Calculated properties

non-crystalline silicon zirconium oxide (Si0.94Zr0.06O2) | r2SCAN with HSE06's shift (remark: a learned potential made the glass) | refractive index (633 nm): 1.495
non-crystalline HfTiLaOx (Hf:Ti:La = 81:11:8) | r2SCAN+rVV10 (remark: a learned potential made the glass) | mass density ρ_m: 8.562 g/cm3 | elastic modulus: 140 GPa | mean cation coordination number: 6.43 | mean bond distance: 2.132 Å | formation energy: -3.69 eV per atom
non-crystalline Si-O-N (N/(N+O) = 0.82) | r2SCAN with HSE06's shift (remark: a learned potential made the glass) | computed optical band gap (Tauc): 4.58 eV | refractive index (633 nm): 1.963
non-crystalline Si–Se (23 at.% Si and 77 at.% Se) | r2SCAN with HSE06's shift (remark: a learned potential made the glass) | refractive index (1550 nm): 2.257
a-Co–Ni–Ta–B (51 at.% Co, 18 at.% Ni, 6 at.% Ta and 25 at.% B) | DFT-r2SCAN (remark: a learned potential made the glass) | mass density ρ_m: 9.145 g/cm3 | mean coordination number ⟨r⟩: 11.9 | mean bond distance: 2.398 Å | formation energy: -0.0440 eV per atom
non-crystalline GaSnSiOx (Ga:Sn:Si = 37:33:30) | DFT-r2SCAN (remark: a learned potential made the glass) | static dielectric constant: 9.80
non-crystalline Zr-Al-Hf-O-N (cation ratio Zr:Al:Hf = 64:23:13, N/(N+O) = 0.14) | DFT-r2SCAN (remark: a learned potential made the glass) | static dielectric constant: 23.0
non-crystalline titanium silicon oxide (Ti0.81Si0.19O2) | r2SCAN+rVV10 (remark: a learned potential made the glass) | mass density ρ_m: 3.539 g/cm3 | elastic modulus: 106 GPa | mean cation coordination number: 5.20 | mean bond distance: 1.882 Å | formation energy: -3.21 eV per atom
amorphous Al31Ca25Si25P19 oxide | DFT-r2SCAN (remark: a learned potential made the glass) | static dielectric constant: 7.13
non-crystalline Ge–Se–S (5 at.% Ge, 19 at.% Se and 76 at.% S) | DFT-r2SCAN (remark: a learned potential made the glass) | static dielectric constant: 5.14
amorphous Ge15Se43Te42 | r2SCAN+rVV10 (remark: a learned potential made the glass) | mass density ρ_m: 4.940 g/cm3 | elastic modulus: 17.3 GPa | mean coordination number ⟨r⟩: 2.38 | mean bond distance: 2.546 Å | formation energy: -0.0269 eV per atom
amorphous Si35Ta33Y32 oxide | DFT-HSE06 (remark: a learned potential made the glass) | computed band gap including tail states: 5.19 eV
amorphous Si58Al33Sr9 oxynitride with 50% N | DFT-r2SCAN (remark: a learned potential made the glass) | static dielectric constant: 8.26
amorphous Al68Si21Hf11 oxide | DFT-r2SCAN (remark: a learned potential made the glass) | static dielectric constant: 7.70
amorphous Ga11Ge8Te58.3S22.7 | r2SCAN+D3 (remark: a learned potential made the glass) | formation energy: -0.141 eV per atom
non-crystalline AlSiHfTiOx (Al:Si:Hf:Ti = 47:21:19:13) | r2SCAN+rVV10 (remark: a learned potential made the glass) | mass density ρ_m: 4.408 g/cm3 | elastic modulus: 125 GPa | mean cation coordination number: 4.94 | mean bond distance: 1.877 Å | formation energy: -3.25 eV per atom
non-crystalline MgSiAlOx (Mg:Si:Al = 51:28:21) | a learned potential | ρ_mass: 2.772 g/cm3 | total atom concentration: 82.79 atoms/nm³ | mean cation coordination number: 4.483
amorphous Sn71Zn22Ga7 oxide | r2SCAN with HSE06's shift (remark: a learned potential made the glass) | refractive index (633 nm): 2.044
non-crystalline Ge–Si–Se (21 at.% Ge, 6 at.% Si and 73 at.% Se) | r2SCAN with HSE06's shift (remark: a learned potential made the glass) | refractive index (1550 nm): 2.399
non-crystalline AlLaSrOx (Al:La:Sr = 78:12:10) | r2SCAN+rVV10 (remark: a learned potential made the glass) | mass density ρ_m: 3.791 g/cm3 | elastic modulus: 118 GPa | mean cation coordination number: 4.99 | mean bond distance: 2.035 Å | formation energy: -3.32 eV per atom
non-crystalline LaTaHfAlOx (La:Ta:Hf:Al = 47:33:14:6) | r2SCAN+rVV10 (remark: a learned potential made the glass) | mass density ρ_m: 7.097 g/cm3 | elastic modulus: 88.8 GPa | mean cation coordination number: 6.31 | mean bond distance: 2.255 Å | formation energy: -3.52 eV per atom
non-crystalline Ge–Se–S (27 at.% Ge, 33 at.% Se and 40 at.% S) | DFT-r2SCAN (remark: a learned potential made the glass) | static dielectric constant: 6.44
non-crystalline SiPLaOx (Si:P:La = 86:8:6) | DFT-r2SCAN (remark: a learned potential made the glass) | static dielectric constant: 4.74
non-crystalline Hf-Al-O-N (cation ratio Hf:Al = 82:18, N/(N+O) = 0.14) | r2SCAN+rVV10 (remark: a learned potential made the glass) | mass density ρ_m: 8.716 g/cm3 | elastic modulus: 168 GPa | mean cation coordination number: 5.93 | mean bond distance: 2.066 Å | formation energy: -3.33 eV per atom